Computed values

| formula | space group | system | method | remark | result |
|---|---|---|---|---|---|
| IrAl5 | I4/mcm | - | r²SCAN | - | cell length a 6.418 Å; c lattice constant 9.661 Å |
| YWN3 | R3c | - | r²SCAN | - | cell length a 5.544 Å; c lattice constant 13.77 Å |
| Ga4Al3P2As5 | Cm | - | HSE06 | - | cell length a 13.18 Å; b 3.977 Å; c lattice constant 11.91 Å |
| Cu3P2O8 | R3 | arsenic at the phosphorus position (AsP) (site 1 of 2), sublattice concentration 1/4 | r²SCAN | not the ground state | cell length a 7.620 Å; c lattice constant 9.334 Å; average distance from the dopant site to its 4 nearest neighbors 1.700 Å; ΔV_atom/V_atom 1.680 % |
| Ti2Ni2GeSi | R3m | gold at the nickel position (AuNi) (next to 1 Ge, 3 Si and 4 Ti), sublattice concentration 1/8 | r²SCAN | - | cell length a 3.985 Å; c lattice constant 19.53 Å; average distance from the dopant site to its 8 nearest neighbors 2.554 Å; ΔV_atom/V_atom 3.086 % |
| Sb4S3SeTe2 | Cm | - | rVV10 | - | cell length a 7.171 Å; b 4.137 Å; c lattice constant 19.28 Å |
| Mg3MoO6 | R-3 | tungsten at the molybdenum position (WMo) (site 1 of 2), sublattice concentration 1/4 | r²SCAN | - | cell length a 8.607 Å; c lattice constant 10.14 Å; average distance from the dopant site to its 6 nearest neighbors 1.912 Å; ΔV_atom/V_atom 0.191 % |
| LaBiO2Br2 | P4mm | - | PBEsol | - | cell length a 4.018 Å; c lattice constant 7.635 Å; theoretical density 7.270 g/cm^3; mean nearest-neighbor separation 2.631 Å; average distance between La and its 4 nearest neighbours 2.378 Å |
| LaAuBi2 | P4/nmm | barium at the lanthanum position (BaLa), sublattice concentration 1/8 | r²SCAN | - | cell length a 4.708 Å; c lattice constant 10.33 Å; average distance from the dopant site to its 12 nearest neighbors 3.556 Å; ΔV_atom/V_atom 1.583 % |
| CuBSe2 | C2/m | bismuth at the selenium position (BiSe) (4-fold site), sublattice concentration 1/16 | r²SCAN | - | cell length a 10.24 Å; b 7.292 Å; c lattice constant 4.031 Å; average distance from the dopant site to its 2 nearest neighbors 2.453 Å; ΔV_atom/V_atom 0.725 % |
| Be2La2O5 | C2/c | - | HSE06 | - | cell length a 7.529 Å; b 7.329 Å; c lattice constant 7.410 Å |
| Sc4PdAu2Ga | R-3m | - | r²SCAN | - | cell length a 4.747 Å; c lattice constant 23.22 Å |
| TiSnSe4 | P2/c | Te substituting for Se (next to 2 Sn and 1 Ti), 6.25% Te | r²SCAN+D3(BJ) | - | cell length a 6.175 Å; b 7.544 Å; c lattice constant 6.415 Å; average distance from the dopant site to its 3 nearest neighbors 2.872 Å; ΔV_atom/V_atom 1.732 % |
| NbPd12Al3 | P4/mmm | zinc at the palladium position (ZnPd) (site 2 of 5), 4.17% Zn doping | r²SCAN | - | cell length a 3.925 Å; c lattice constant 15.25 Å; average distance from the dopant site to its 12 nearest neighbors 2.699 Å; ΔV_atom/V_atom -0.422 % |
| Sc5SnBi4 | I4/m | - | r²SCAN | - | cell length a 9.470 Å; c lattice constant 5.988 Å; theoretical density 7.295 g/cm^3; mean nearest-neighbor separation 2.969 Å; minimum interatomic distance 2.944 Å |
| Zr2Pd2Cu2GaIn | P-4m2 | - | r²SCAN | - | cell length a 4.506 Å; c lattice constant 6.474 Å; theoretical density 8.931 g/cm^3; mean nearest-neighbor separation 2.749 Å; average distance between In and its 8 nearest neighbours 2.826 Å |